Calculated properties

Crystal & Symmetry & Case & Method & Remark & Surface energy σ [J/m²] \\
\hline
Sr$_2$Pb & Pnma, No. 62 & (001) facet, thickness t = 10.1 Å & r²SCAN & doubtful: it includes the strain energy of another functional's geometry & 0.56 \\
HfTi$_2$SiO$_8$ & Cmm2, No. 35 & (100) facet, thickness t = 9.6 Å & HSE06 & - & 0.90 \\
Y$_4$CuIn & P2$_1$/m, No. 11 & (010) facet, thickness t = 3.5 Å & PBEsol & - & 1.20 \\
Fe$_3$Pt$_4$Ni$_2$ & C2/m, No. 12 & (100) facet, thickness t = 11.8 Å & EAM (force field) & - & 2.60 \\
Pt$_4$Cu$_5$Al & P-1, No. 2 & (100) facet, thickness t = 8.4 Å & HSE06 & doubtful: it includes the strain energy of another functional's geometry & 1.76 \\
TiTaCo2 & P4/mmm & (110) surface, 6.0 Å film & HSE06 & doubtful: it includes the strain energy of another functional's geometry & 2.60 \\
ScZrP$_2$ & R-3m, No. 166 & (11-20) facet, thickness t = 3.7 Å & HSE06 & doubtful: it includes the strain energy of another functional's geometry & 1.47 \\
RuNi$_4$Al$_5$ & P4/mmm, No. 123 & (110) facet, thickness t = 4.1 Å & PBEsol & - & 2.01 \\
BeZn$_3$Se$_4$ & R3m, No. 160 & (11-20) facet, thickness t = 9.7 Å & PBEsol & - & 0.40 \\
WCu$_4$Al$_3$ & P4/mmm, No. 123 & (110) facet, thickness t = 5.8 Å & EAM (force field) & - & 1.57 \\
Sr$_3$PbTe$_4$ & P4/mmm, No. 123 & (110) facet, thickness t = 6.6 Å & vdW-DF2 & doubtful: it includes the strain energy of another functional's geometry & 0.30 \\
Zr$_5$Te$_4$ & I4/m, No. 87 & (101) facet, thickness t = 3.6 Å & HSE06 & doubtful: it includes the strain energy of another functional's geometry & 1.09 \\
MgZrCo & Cmcm & (001) surface, 11.9 Å film & r2SCAN+rVV10 & - & 1.85 \\
Sc$_2$AsSe & R-3m, No. 166 & (11-20) facet, thickness t = 9.5 Å & r²SCAN & - & 1.21 \\
Ga$_2$GeBi & I-42d, No. 122 & (110) facet, thickness t = 4.2 Å & PBEsol & - & 0.53 \\
NbVO$_5$ & P4/nmm, No. 129 & (100) facet, thickness t = 10.2 Å & r²SCAN & - & 0.81 \\